Within PBE, In6As3SbP2 [P31m] (remark: doubtful: it includes the strain energy of another functional's geometry) is found to have an E_mix (ref. In2AsSb and In2AsP, both P3m1) of -3.837 meV/atom.